Calculations on Al3NP2 [P3m1] with optB88-vdW yield a formation enthalpy of -0.8 eV atom⁻¹. With BEEF-vdW, we obtain for NaAgSe [P6_3/mmc] a formation enthalpy of -0.6 eV atom⁻¹. Calculations on Cu3MoN4 [Pmn2_1] with DFT-PBEsol yield a formation enthalpy of 0.3 eV atom⁻¹. With DFT-r2SCAN, we obtain for Pb6ZnS2Se5 [R3m] a formation enthalpy of -0.5 eV atom⁻¹. Calculations on BeCd3S4 [P-43m] with DFT-HSE06 (remark: doubtful: it includes the strain energy of another functional's geometry) yield a formation enthalpy of -0.8 eV atom⁻¹. Calculations on Ag2In2SeS3 [Pm] with DFT-r2SCAN yield a formation enthalpy of -0.5 eV atom⁻¹. With r2SCAN+D3(BJ), we obtain for Cu4Zr2Se3S3 [Cm] a formation enthalpy of -1.0 eV atom⁻¹. Calculations on ScPtAgIn [F-43m] with DFT (LDA) yield a formation enthalpy of -0.7 eV atom⁻¹. Calculations on Li2MgCdP2 [P-4m2] with LAK yield a formation enthalpy of -0.7 eV atom⁻¹. Calculations on Au3BiSe4 [C2/m] with DFT-HSE06 yield a formation enthalpy of -0.1 eV atom⁻¹. Calculations on barium zincate [Cmcm] with DFT-PBEsol yield a formation enthalpy of -2.1 eV atom⁻¹. Calculations on Ir3In [Pm-3m] with PET-MAD-S 1.6 (machine-learned potential) yield a formation enthalpy of 0.1 eV atom⁻¹. With PET-OMAD-S+D3(BJ) (machine-learned potential), we obtain for SnSi2Ge3N8 [Pm] a formation enthalpy of -0.5 eV atom⁻¹. Calculations on Ge5Se4Te [Immm] with PET-OMat-S (machine-learned potential) yield a formation enthalpy of -0.2 eV atom⁻¹. With DFT (LDA), we obtain for Fe2AlSi [P4/mmm] a formation enthalpy of -0.6 eV atom⁻¹. With SevenNet-l3i5 (machine-learned potential), we obtain for Cs3RbSr2Ca2As4 [Fmm2] a formation enthalpy of -0.8 eV atom⁻¹. With r2SCAN+D4, we obtain for CuAgSe4O10 [P-1] a formation enthalpy of -0.7 eV atom⁻¹. With DFT (LDA), we obtain for Pt3SSe3Te2 [P3m1] (remark: doubtful: it relaxed to a cell whose proportions differ from the given one's by over 8%) a formation enthalpy of -0.4 eV atom⁻¹. With DFT-r2SCAN, we obtain for Cr3W5 [Im-3m] a formation enthalpy of 0.2 eV atom⁻¹. Calculations on SrAg5 [F-43m] with mBEEF yield a formation enthalpy of -0.2 eV atom⁻¹. With optB88-vdW, we obtain for YScZn6 [P4/mmm] a formation enthalpy of -0.3 eV atom⁻¹. Calculations on Sc2PdCu [P4/mmm] with DFT-HSE06 yield a formation enthalpy of -0.7 eV atom⁻¹. Calculations on KNa2Au3SbAs [R3m] with DFT (LDA) yield a formation enthalpy of -0.4 eV atom⁻¹. Calculations on Li3ClI2 [Imm2] with r2SCAN+D3(BJ) (remark: doubtful: it includes the strain energy of another functional's geometry) yield a formation enthalpy of -1.7 eV atom⁻¹. Calculations on RuPtAgAl [F-43m] with BLYP yield a formation enthalpy of -0.2 eV atom⁻¹. Calculations on LaPdP [P-6m2] with DFT-PBEsol yield a formation enthalpy of -1.3 eV atom⁻¹. With PET-MAD-S 1.6 (machine-learned potential), we obtain for Ba2MgP2 [Cmc21] a formation enthalpy of -1.2 eV atom⁻¹. Calculations on Mg6HfO8 [Fm-3m] with AM05 yield a formation enthalpy of -2.8 eV atom⁻¹. With AM05, we obtain for Ta2Hf2MoP5 [P-6m2] a formation enthalpy of -1.0 eV atom⁻¹. With optB88-vdW, we obtain for Zn2Sn2As3Sb [C2] (remark: doubtful: it includes the strain energy of another functional's geometry) a formation enthalpy of -0.1 eV atom⁻¹. Calculations on K2CdPbO4 [I-42m] with SevenNet-0 (machine-learned potential) yield a formation enthalpy of -1.2 eV atom⁻¹. Calculations on TiRuCu2 [P4/mmm] with DFT-PBEsol yield a formation enthalpy of -0.3 eV atom⁻¹.